With transition-state theory on r2SCAN+rVV10, we obtain for the reaction O-H* + Ru(EtCp)2 → O-Ru(EtCp)* + EtCpH (Ru(EtCp)2 = bis(ethylcyclopentadienyl)ruthenium) at a full inhibitor layer of acetic acid (bound by AcOH + OH* → C2H3O2* + H2O; 0.7 per nm²) on methylated a-SiO$_{2}$ slab modeling SiOCH, bearing 2.8 Si-CH$_{3}$ groups and 1.4 OH groups per nm² (1.45 nm² supercell, gas pressure 10 Pa) (remark: not checked against measurements; one patch of a glass that a learned potential made; the slab may have a lower form; with estimated vibrations) a log10 of the net rate per site in s⁻¹ at 150 °C, ignoring competing reactions of -25.1, a log10 of the net rate per site in s⁻¹ at 250 °C, ignoring competing reactions of -19.5 and a log10 of the net rate per site in s⁻¹ at 350 °C, ignoring competing reactions of -15.7. Calculations on the reaction MoF6 → MoF5* + F* at a full inhibitor layer of acetylacetone (enol) (bound by Hacac → C5H7O2* + ½ H2; 3.4 per nm²), less one molecule per cell, on clean TiN(100) surface (1.78 nm² supercell, gas pressure 10 Pa) with transition-state theory on r2SCAN+rVV10 (remark: not checked against measurements; its electronic state is in doubt; other bonds change too; the product can fall back, so it assumes a further step that takes 1 s; with estimated vibrations) yield a log10 of the net rate per site in s⁻¹ at 250 °C, ignoring competing reactions of 0.6, a log10 of the net rate per site in s⁻¹ at 400 °C, ignoring competing reactions of 0.7 and a log10 of the net rate per site in s⁻¹ at 550 °C, ignoring competing reactions of 0.8.